Compound, System, Theory, Remark, Result
bare Ru(0001), "gain peak (mostly the antisymmetric deformation of CH3 bonded to C) in the infrared difference spectrum (after less before, reacting groups only, field normal to the surface, 20 cm-1 line width) of the step ZnEt2 → ZnEt* + Et*, 1.0 nm² cell", r²SCAN+rVV10, such values missed their lab check in r2SCAN+rVV10; the product may have lower forms, harmonic normal-mode frequency 1462 1/cm
hydroxylated α-Al2O3(0001) (15.3 bridging OH/nm²), "band of the O-H stretch of OH bonded to two Al (the lower in wavenumber of 2 such; 3 modes per cell) at the reacting site before the step Ru(dmbd)(CO)3 → Ru(dmbd)(CO)2* + CO (dmbd = 2,3-dimethylbutadiene), cell area 1.4 nm²", GGA-PBEsol, such values missed their lab check in r2SCAN+rVV10, mean harmonic wavenumber weighted by IR intensity 3675 1/cm
gallium nitride, "Li_{Ga}-Sn_{Ga} associate, charge -1, Cs symmetry, local vibrational mode: the 3rd highest of 9, mostly of atoms other than the defect's Li", r²SCAN, may lie within the host's longitudinal optical band, mode frequency (harmonic) 755 1/cm
Rh(111) with no preadsorbed species, "band of the Rh-O stretch of O bonded to C and Rh (one mode per cell) at the reacting site after the step CoCp(CO)2 → Co(C5H5)(CO)* + CO*, cell area 1.0 nm²", r²SCAN+rVV10, such values missed their lab check in r2SCAN+rVV10; the product may have lower forms, harmonic normal-mode frequency 303 1/cm; harmonic wavenumber with deuterium substituted for hydrogen 302 1/cm
Mo(110) with no preadsorbed species, "band of the W-C stretch of C bonded to three Mo, O and W (one mode per cell) at the reacting site after the step W(CO)6 → W(CO)5* + CO*, cell area 1.1 nm²", r²SCAN+rVV10, such values missed their lab check in r2SCAN+rVV10; the product may have lower forms, harmonic normal-mode frequency 391 1/cm
(2×1) reconstruction of clean Si(001), "band of the wag of AsH2 bonded to Si (one mode per cell) at the reacting site after the step AsH3(g) → AsH2* + H* (at the two atoms of one dimer (bare Si and bare Sn)), cell area 2.4 nm²", r²SCAN+rVV10, the product may have lower forms, harmonic normal-mode frequency 596 1/cm; harmonic wavenumber with deuterium substituted for hydrogen 443 1/cm
amorphous SiO2 surface carrying 4.1 × 10¹⁴ OH/cm², "band of the rock of CH3 bonded to N (mixed with the rock of CH3 bonded to C; the lower in wavenumber of 2 such; 3 modes per cell) at the reacting site before the step O-H* + (O)2Hf(NEtMe)2* → (O)3Hf(NEtMe)* + HNEtMe (earlier: Hf(NEtMe)4 binds at O-H and loses NEtMe as HNEtMe, then the grafted group loses NEtMe as HNEtMe to another O-H), cell area 1.5 nm²", GGA-PBEsol, "such values missed their lab check in r2SCAN+rVV10; one small patch, and a learned potential made the glass", mean harmonic wavenumber weighted by IR intensity 1067 1/cm
hydroxylated monoclinic HfO2(001) (bridging OH density 7.6 nm⁻²), "band of the antisymmetric Hf-O stretch of O bonded to three Hf (mixed with the skeletal bend at Hf bonded to three Cl and three O; the lower in wavenumber of 2 such; one mode per cell) at the reacting site before the step O-H* + O-HfCl3* → (O)2HfCl2* + HCl (earlier: HfCl4 binds at O-H and loses Cl as HCl; one surface proton had also moved), cell area 1.1 nm²", rev-vdW-DF2, "such values missed their lab check in r2SCAN+rVV10; less sure, as it couples to atoms that were held", harmonic normal-mode frequency 584 1/cm